{"compound": "GaSc5N6", "space_group": "Amm2", "system": "-0.5% biaxial strain in the (001) plane", "method": "GGA-PBEsol", "conduction-band effective mass [m_0]": 0.47}
{"compound": "Ba4GaTaO8", "space_group": "C2/m", "system": "+3.6% uniaxial strain along [100], other dimensions held", "method": "GGA-PBE", "remark": "doubtful", "conduction-band effective mass [m_0]": 1.50}
{"compound": "CdZnSn2O6", "space_group": "R3", "system": "-1.6% biaxial strain in the (0001) plane", "method": "GGA-PBE", "conduction-band effective mass [m_0]": 0.18}
{"compound": "ordered Sn0.5Ge0.5N", "space_group": "Ima2", "system": "+1.5% biaxial strain in the (001) plane", "method": "r²SCAN", "conduction-band effective mass [m_0]": 0.26}
{"compound": "YAl3O6", "space_group": "C2/m", "method": "r²SCAN", "conduction-band effective mass [m_0]": 0.41}
{"compound": "hexagonal boron nitride", "system": "-1.6% uniaxial strain along [1-100]", "method": "LDA", "conduction-band effective mass [m_0]": 0.51}
{"compound": "corundum-type indium oxide", "space_group": "R-3c", "system": "+4.5% shear strain between [1-100] and [0001]", "method": "GGA-PBEsol", "conduction-band effective mass [m_0]": 0.15, "experimental value": "unstrained In2O3 (cubic, Ia-3): electron mass = 0.3 m_e"}
{"compound": "HfZrS4", "space_group": "P3m1", "method": "rev-vdW-DF2", "conduction-band effective mass [m_0]": 0.66}
{"compound": "Ga2AlBAs4", "space_group": "Pm", "method": "GGA-PBE", "conduction-band effective mass [m_0]": 0.20}
{"compound": "lanthanum zinc titanate (La2ZnTiO6)", "space_group": "R-3", "method": "GGA-PBEsol", "remark": "doubtful", "conduction-band effective mass [m_0]": 1.91}
{"compound": "ordered In0.5Al0.5N", "space_group": "P-6m2", "system": "on the lattice of ScAlN2", "method": "r²SCAN", "conduction-band effective mass [m_0]": 0.20}
{"compound": "ordered CaZr0.5Ti0.5O3", "space_group": "Pmm2", "method": "GGA-PBE", "remark": "doubtful", "conduction-band effective mass [m_0]": 1.00}